DFT results

We ran optB86b-vdW on WTeMoO9 in #164 (ordered P-3m1 structure with 100% unlike-atom pairs) (remark: doubtful: it includes the strain energy of another functional's geometry) and found that its E_f is -1.73 eV atom⁻¹.
We ran GGA-PBE on TaSn2S6 in #164 (remark: doubtful: it includes the strain energy of another functional's geometry) and found that its E_f is -0.52 eV atom⁻¹.
When NaCaNbBiO6 in #216 is calculated with MACE-MPA-0 (machine-learned potential), the E_f is -2.10 eV atom⁻¹.
When Cd2BeS2Se in #156 is calculated with GGA-PBE, the E_f is -0.60 eV atom⁻¹.
When PbGeSi4N8 in Pm is calculated with GGA-PBEsol (remark: doubtful: it includes the strain energy of another functional's geometry), the E_f is -0.59 eV atom⁻¹.
When Li2Be2GeS in #99 is calculated with RPBE (remark: doubtful: it includes the strain energy of another functional's geometry), the E_f is -0.36 eV atom⁻¹.
We ran MACE-MPA-0 (machine-learned potential) on LiCaCu4 in #65 and found that its E_f is -0.12 eV atom⁻¹.
We ran LDA on K2ZnZrSe4 in #216 and found that its E_f is -0.74 eV atom⁻¹.
When Ta3MoS7Se in #156 is calculated with PBE+D3(BJ), the E_f is -1.10 eV atom⁻¹.
When In3Ga2AlAs6 in #156 is calculated with TPSS (remark: doubtful: it includes the strain energy of another functional's geometry), the E_f is -0.25 eV atom⁻¹.
We ran PBE+D3(BJ) on Mo4S6SeTe in #156 and found that its E_f is -0.85 eV atom⁻¹.
When Mg8Ni4C in #227 is calculated with GGA-PBE, the E_f is -0.14 eV atom⁻¹.
When LuGa2AlO6 in R3 is calculated with MACE-MPA-0 (machine-learned potential), the E_f is -2.69 eV atom⁻¹.
We ran PET-OMAD-S (machine-learned potential) on Au4PbSiP4 in #38 and found that its E_f is -0.02 eV atom⁻¹.
When PdBrI in #160 is calculated with GGA-PBE (remark: doubtful: it includes the strain energy of another functional's geometry), the E_f is -0.26 eV atom⁻¹.
When KAlTi2O6 in Amm2 is calculated with MACE-MPA-0 (machine-learned potential), the E_f is -2.91 eV atom⁻¹.